## CdGeO3 ilmenite in #148
PBEsol, with HSE06's band energies results
weighted hole mobility, the mobility times the density-of-states mass to the power 3/2: 150 cm²/(V s)
hole mobility in the basal plane, where the crystal is tetragonal, trigonal or hexagonal: 3 cm²/(V s)

## Ag1 O2 Sc1 in #194
PBEsol, with HSE06's band energies results
weighted hole mobility, the mobility times the density-of-states mass to the power 3/2: 150 cm²/(V s)
hole mobility in the basal plane, where the crystal is tetragonal, trigonal or hexagonal: 10 cm²/(V s)

## CuAl3P2Se2 in P-4m2
PBEsol, with HSE06's band energies results
weighted hole mobility, the mobility times the density-of-states mass to the power 3/2: 88 cm²/(V s)
hole mobility in the basal plane, where the crystal is tetragonal, trigonal or hexagonal: 61 cm²/(V s)

## Al2 C1 S1 in #122
PBEsol, with HSE06's band energies results
weighted hole mobility, the mobility times the density-of-states mass to the power 3/2: 160 cm²/(V s)
hole mobility in the basal plane, where the crystal is tetragonal, trigonal or hexagonal: 60 cm²/(V s)

## SiSe2 in P42/nmc
PBEsol, with HSE06's band energies results
weighted hole mobility, the mobility times the density-of-states mass to the power 3/2: 200 cm²/(V s)
hole mobility in the basal plane, where the crystal is tetragonal, trigonal or hexagonal: 28 cm²/(V s)

## CdGeP2 chalcopyrite
PBEsol, with HSE06's band energies results
weighted hole mobility, the mobility times the density-of-states mass to the power 3/2: 110 cm²/(V s)
hole mobility in the basal plane, where the crystal is tetragonal, trigonal or hexagonal: 400 cm²/(V s)

## Na1 O6 Rb1 Ta2 in #123
PBEsol, with HSE06's band energies results
weighted hole mobility, the mobility times the density-of-states mass to the power 3/2: 110 cm²/(V s)
hole mobility in the basal plane, where the crystal is tetragonal, trigonal or hexagonal: 5 cm²/(V s)

## Al2 Mg1 N4 Si1 in #121
PBEsol, with HSE06's band energies results
weighted hole mobility, the mobility times the density-of-states mass to the power 3/2: 240 cm²/(V s)
hole mobility in the basal plane, where the crystal is tetragonal, trigonal or hexagonal: 9 cm²/(V s)